When Ca₂MgO₆Ru in P2₁/c is calculated with DFT-r2SCAN, the volume dependence of the magnetic moment, ∂ln m/∂ln V is 0.07 and the K is 148 GPa.
We ran DFT-r2SCAN on CLa₂MnMoSi₂ in Cm and found that its volume dependence of the magnetic moment, ∂ln m/∂ln V is 0.57 and its K is 65.4 GPa.
When KCaBr2Cl in Cmcm is calculated with r²SCAN+rVV10, the volume per atom is 29.8 A^3/atom.
We ran DFT-r2SCAN on B2O3 in P212121 and found that its single-crystal elastic constant C44 is 187 GPa, its single-crystal elastic constant C55 is 165 GPa and its single-crystal elastic constant C66 is 128 GPa.
When F₃RbSn in Pmmn is calculated with DFT-HSE06, the theoretical minimum vertical gap between the valence and conduction bands is 4.72 eV, the theoretical band gap with SOC is 4.53 eV and the theoretical spin-orbit-corrected direct band-gap energy is 4.71 eV.
When HfIn3 in I4/mmm is calculated with DFT-r2SCAN, the imaginary part of the interband dielectric function at 0.5 eV is 17, the imaginary part of the interband dielectric function at 0.75 eV is 15, the imaginary part of the interband dielectric function at 1 eV is 13, the imaginary part of the interband dielectric function at 1.25 eV is 18, the imaginary part of the interband dielectric function at 1.5 eV is 24 and the imaginary part of the interband dielectric function at 2 eV is 43.
We ran r²SCAN+rVV10 on C₁₁H₁₁NO₄ in P2₁ and found that its hole mass along the b-axis is 7.8 m_0, its hole mass 5° off the a-axis is 8.1 m_0 and its hole mass 5° off the ab-plane normal is 21 m_0.
We ran DFT-r2SCAN on B₄Pt₄Sr in I4/m and found that its interband ε_2 averaged over 800–2500 nm is 34.
We ran r²SCAN+rVV10 shifted to the HSE06 gap on C14H15N3O4S in P-1 and found that its n(589 nm) at 36° from the b axis is 1.81, its principal index of refraction at λ = 589 nm with vibration direction 21° from c is 1.90 and its n (λ = 589 nm, E nearly ⊥ bc) is 1.97.
We ran DFT-r2SCAN on Ti2PdSn in I4/mmm and found that its mean Bader charge on titanium atoms is 1.08 e, its mean Bader charge on palladium atoms is -1.46 e and its mean Bader charge on tin atoms is -0.70 e.
We ran DFT-r2SCAN on ordered W₀.₅Mo₀.₅B in I4̄m2 and found that its L* is 84, its CIELAB red-green coordinate a* is -4, its CIELAB b* (+ yellow, − blue) is 7 and its colour coordinate C* (CIELAB) is 8.
When ordered Ba₀.₅Sr₀.₅AgH₃ in C2/c is calculated with DFT-r2SCAN, the effective mass of electrons is 0.58 m_0.